Calculated properties

K₂LiSb in R3m, #160
functional: WC
mh* (harmonic average over directions): 0.335 m_0

Li2Cd2PAs in R3m
functional: LDA
effective mass of electrons: 0.04 m_0

CsMgSb in P4/nmm, #129
functional: HSE
theoretical band gap Eg: 1.33 eV

As₃Be₄Rb in P4/mmm, #123
functional: r²SCAN
formation energy from the elements: -0.36 eV/atom

half-Heusler BiHfRh, keeping the HfRhSb lattice
functional: r²SCAN
remark: doubtful
εs: 22.1

TaW₃ in Immm, #71
functional: PET-OMAD-S (machine-learned potential)
formation energy from the elements: -0.07 eV/atom

Al₂As₂InN in Imm2, #44
functional: GGA-PBEsol
density of electronic states g(E) within roughly 0.2 eV on either side of the Fermi level: 0.015 states/eV per atom

GaTiZr₂ in P4/mmm, #123, keeping the Zr₂TiSn lattice
functional: r²SCAN
density of electronic states g(E) within roughly 0.2 eV on either side of the Fermi level: 1.011 states/eV per atom
direction-averaged Drude plasma frequency: 3.620 eV
ħω_p,ab: 3.734 eV
bare c-axis plasma frequency ωp,c: 3.381 eV
direction-averaged resistivity scaling figure of merit (ρ0λ): 12.57 10⁻¹⁶ Ω m²
basal-plane resistivity scaling figure of merit (ρ0λ): 11.97 10⁻¹⁶ Ω m²

AlBaHSn in P3m1, #156
functional: HSE
formation energy from the elements: -0.59 eV/atom

Ga₅NiSc in P4/mmm, #123
functional: HSE
theoretical band gap Eg: 0.00 eV

AlCuNiTa in F4̄3m, #216, keeping the TaIrCuAl lattice
functional: r²SCAN
net spin moment: 0.00 μ_B/atom

RbAcSe2 in P63/mmc, on the lattice of RbAcTe2
functional: SevenNet-0 (machine-learned potential)
remark: without LO-TO splitting
highest-frequency Γ mode without LO–TO splitting: 126 cm⁻¹

Al₂At₂SeTe in P1̄, #2
functional: LDA
B0: 14 GPa

B₄GaMo in P6/mmm, #191
functional: MACE-MPA-0 (machine-learned potential)
volume per atom: 10.0 A^3/atom

AsGa₂In₂Sb₃ in C2, #5
functional: HSE
effective mass of electrons: 0.03 m_0

Sn4PbGeSi2 in Cm, +1.5% biaxial strain in the (001) plane
functional: r²SCAN
remark: without LO-TO splitting
highest-frequency Γ mode without LO–TO splitting: 354 cm⁻¹

MoSe₄W in Cm, #8, at 6 GPa
functional: r2SCAN+D3(BJ)
volume per atom: 18.7 A^3/atom

Ag₂Cu₃ in R3̄m, #166
functional: r²SCAN
electrical resistivity at 300 K: 4.3 μΩ-cm

Br₆Cs₂Ru in Fm3̄m, #225
functional: r2SCAN+SOC
net spin moment: 0.22 μ_B/atom

PbZn4S4Te in R3m, on the lattice of CdZn4S4Te
functional: r2SCAN+rVV10
theoretical smallest valence-to-conduction band gap at the same k-point: 0.950 eV

O₆PbSrW in P312, #149
functional: r²SCAN
volume per atom: 15.2 A^3/atom

N₄TaTiV₂ in Pmm2, #25
functional: MACE-MPA-0 (machine-learned potential)
B0: 302 GPa

V₃W in P4/mmm, #123
functional: HISS+SOC
density of electronic states g(E) within roughly 0.2 eV on either side of the Fermi level: 0.845 states/eV per atom
mean Fermi velocity ⟨vF⟩: 5.537 10⁵ m/s

LaZn₄ in I4/mmm, #139, keeping the LaAu₄ lattice
functional: HSE
density of electronic states g(E) within roughly 0.2 eV on either side of the Fermi level: 0.279 states/eV per atom